DFT results

TiNiCuAl intermetallic in F-43m, at a pressure of 8 GPa / vdW-DF-cx / volume: 12.4 Å3/atom
potassium gold chloride K₅AuCl₄ in C2/m / DFT (r2SCAN) / volume: 32.3 Å3/atom